Pb4MnFeSe4Te2 in P3m1, 1 + 1 superlattice by PET-OMat-S (machine-learned potential) => elastic constant C44 28.63 GPa
SnMoNi6 in P2_1/m, (2,2) superlattice by LDA (VWN) => calculated band gap 0.00 eV
Co3Si2 in P-6m2 by PBEsol => density 6.735 g/cc, average distance from each atom to its closest neighbor 2.253 Å, lattice parameter a 3.750 Å, cell parameter along the c axis 4.717 Å, avg. distance from Si to its 3 NNs 2.277 Å
MoSeTe, sheet, two monolayers in the same orientation, selenium above tellurium by HSE06 (remark: doubtful) => valence band maximum below the vacuum level 4.52 eV
Ni2GeSi in Pmc21 by PBE => electronic density of states near the Fermi level (within about 0.4 eV) 0.301 states/eV per atom
Sc2TaNbRu2Fe2 in Pma2, (2,2) superlattice by LDA => electronic density of states near the Fermi level (within about 0.4 eV) 0.488 states/eV per atom
Co2Sb2PS in Pm by PBEsol => electronic density of states near the Fermi level (within about 0.4 eV) 0.300 states/eV per atom
MgCd3Se2S2 in Cmm2, 1 + 1 superlattice by PBE => avg. distance from Se to its 4 NNs 2.646 Å
WSSe, sheet, two monolayers in the same orientation, selenium above sulfur by LDA (remark: doubtful) => electron affinity 4.80 eV
LiMg in P-6m2, (1,1) superlattice by PBEsol (remark: doubtful) => average distance from each atom to its closest neighbor 3.089 Å, avg. distance from Li to its 12 NNs 3.095 Å
MnSnNP in P3m1 by PET-OMat-S (machine-learned potential) => V/N 17.2 Å³/atom
NbWS2Te2 in R3m, (2,2) superlattice by PBE+D3(BJ) => V/N 20.9 Å³/atom
PtPdTe2Se2 in P2, (2,2) superlattice by AM05 => ΔE_f -0.26 eV atom⁻¹
HfSTe in C2/m by r2SCAN+D3(BJ) => ΔE_f -1.41 eV atom⁻¹
Ga3AlP2SbAs in Cm, (1,1) superlattice by r2SCAN => V/N 22.9 Å³/atom
CdHgSe2 in P3m1, 2 + 2 superlattice by LDA => V/N 27.8 Å³/atom